O4PtRu (Cmmm) (at a pressure of 2 GPa) was studied in r2SCAN, where its electronic density of states near the Fermi level (within about 0.2 eV) equals 0.580 states/eV per atom.

TiV2 (Fd-3m) was studied in LDA, where its electronic density of states near the Fermi level (within about 0.2 eV) equals 2.657 states/eV per atom.